Calculated properties

| Crystal | Theory | Remark | Result |
|---|---|---|---|
| SnS:Na (N_Na = 10^18.4 cm⁻³, T_growth = 300 °C, anion share = 1) | HSE (33% exact exchange) defect energies in mass action | an upper limit | common logarithm of the compensating charge per cubic centimetre 12 |
| GaAs:Be (N_Be = 10^18.8 cm⁻³, T_growth = 600 °C, anion share = 0.6) | Our DFT code (r2SCAN) | an upper limit | common logarithm of the compensating charge per cubic centimetre 12 |
| Ga-doped Ge (10^19.75 cm⁻³) grown at 750 °C | Our DFT code (r2SCAN) | an upper limit | common logarithm of the compensating charge per cubic centimetre 12 |
| ZnTe with 10% CdTe, doped with 10^17.5 cm⁻³ As, grown at 500 °C with anion share 0 | VASP (PBEsol) | an upper limit | common logarithm of the compensating charge per cubic centimetre 12 |
| germanium containing 10^19.92 Ga atoms/cm³ and 10^20 Sn atoms/cm³ as grown in a 10^−6 bar hydrogen ambient at 900 °C | Our DFT code (r2SCAN) | an upper limit | common logarithm of the compensating charge per cubic centimetre 12 |
| GaAs:Zn (N_Zn = 10^17.6 cm⁻³, T_growth = 500 °C, anion share = 0.5) | HSE (33% exact exchange) defect energies in mass action | an upper limit | common logarithm of the compensating charge per cubic centimetre 12 |
| GaP, doped with 10^17.2 cm⁻³ Zn, grown at 900 °C with anion share 0.6 and 10^−2 bar of hydrogen, annealed at 500 °C | Our DFT code (r2SCAN) | an upper limit | common logarithm of the compensating charge per cubic centimetre 12 |
| GaAs:Ge (N_Ge = 10^18.5 cm⁻³, T_growth = 480 °C, anion share = 0.8) | VASP (PBEsol with hybrid band edges) | - | common logarithm of the compensating charge per cubic centimetre 18.2; log10 concentration at the solubility limit (at./cm³) 18.91; dopant chemical potential relative to saturation -0.0618 eV |
| SnSe with 30% SnS, doped with 10^18.57 cm⁻³ Na, grown at 300 °C with anion share 1 | VASP (PBEsol with hybrid band edges) | an upper limit | common logarithm of the compensating charge per cubic centimetre 12 |
| Ge with 35% Si, doped with 10^20.12 cm⁻³ Ga and 10^20 cm⁻³ Sn, grown at 750 °C | Our DFT code (r2SCAN) | an upper limit | common logarithm of the compensating charge per cubic centimetre 12 |
| Ga-doped Si (10^18.7 cm⁻³) grown at 450 °C | VASP (PBEsol) | an upper limit | common logarithm of the compensating charge per cubic centimetre 12 |
| SnS–SnSe alloy (10% SnSe) with lithium and germanium doping levels of 10^18.55 and 10^20.7 cm⁻³, respectively, grown at 400 °C (anion share 1, hydrogen pressure 10^−1.5 bar) and post-annealed at 400 °C | Our DFT code (r2SCAN) | hydrogen from H2 or its compound with the anion, whichever gives it the lower chemical potential; an upper limit | common logarithm of the compensating charge per cubic centimetre 12 |
| WSe₂:Nb (N_Nb = 10^20.3 cm⁻³, T_growth = 700 °C, anion share = 0.65) | Our DFT code (r2SCAN) | an upper limit | common logarithm of the compensating charge per cubic centimetre 12 |
| WS₂:Nb (N_Nb = 10^20.68 cm⁻³, T_growth = 950 °C, anion share = 0.9) | VASP (PBEsol with hybrid band edges) | an upper limit | common logarithm of the compensating charge per cubic centimetre 12 |
| Cd-doped (10^16.7 cm⁻³) InSe alloyed with 20% GaSe and grown at 650 °C with an anion share of 1 | VASP (PBEsol with hybrid band edges) | - | common logarithm of the compensating charge per cubic centimetre 17.1; log10 concentration at the solubility limit (at./cm³) 17.68; dopant chemical potential relative to saturation -0.270 eV |
| CuGaO₂–CuAlO₂ alloy (25% CuAlO₂) doped with Mg to 10^20.46 cm⁻³, grown at 440 °C, anion share 0.65, copper share 1 and a hydrogen partial pressure of 10^−2 bar, with a post-growth anneal at 440 °C | Our DFT code (r2SCAN) | hydrogen from H2 or its compound with the anion, whichever gives it the lower chemical potential; an upper limit | common logarithm of the compensating charge per cubic centimetre 12 |
| GaSb:Be (N_Be = 10^18.85 cm⁻³, T_growth = 450 °C, anion share = 0.5) | Our DFT code (r2SCAN) | an upper limit | common logarithm of the compensating charge per cubic centimetre 12 |
| thallium-doped SnO with a dopant concentration of 10^18.5 cm⁻³, annealed at 250 °C after growth at 300 °C, an anion share of 1 and a hydrogen partial pressure of 10^−2 bar | Our DFT code (r2SCAN) | hydrogen from H2 or its compound with the anion, whichever gives it the lower chemical potential; an upper limit | common logarithm of the compensating charge per cubic centimetre 12 |
| P-doped (10^16.67 cm⁻³) ZnTe alloyed with 10% CdTe and grown at 800 °C with an anion share of 0.38 | Our DFT code (r2SCAN) | an upper limit | common logarithm of the compensating charge per cubic centimetre 12 |
| ZnTe:As (N_As = 10^16.7 cm⁻³, T_growth = 700 °C, anion share = 0.6) | VASP (PBEsol with hybrid band edges) | an upper limit | common logarithm of the compensating charge per cubic centimetre 12 |
| 4H-SiC, doped with 10^17.7 cm⁻³ Al, grown at 1200 °C with anion share 0.8 | Our DFT code (r2SCAN) | an upper limit | common logarithm of the compensating charge per cubic centimetre 12 |
| Cu₂O:Li (N_Li = 10^18.3 cm⁻³, T_growth = 630 °C, anion share = 0.8) | VASP (PBEsol with hybrid band edges) | - | common logarithm of the compensating charge per cubic centimetre 18.19 |
| BAs:Be (N_Be = 10^19.7 cm⁻³, T_growth = 725 °C, anion share = 0.6) | Our DFT code (r2SCAN) | an upper limit | common logarithm of the compensating charge per cubic centimetre 12 |
| SnSe:Na (N_Na = 10^18 cm⁻³, T_growth = 340 °C, anion share = 1) | HSE (33% exact exchange) defect energies in mass action | an upper limit | common logarithm of the compensating charge per cubic centimetre 12 |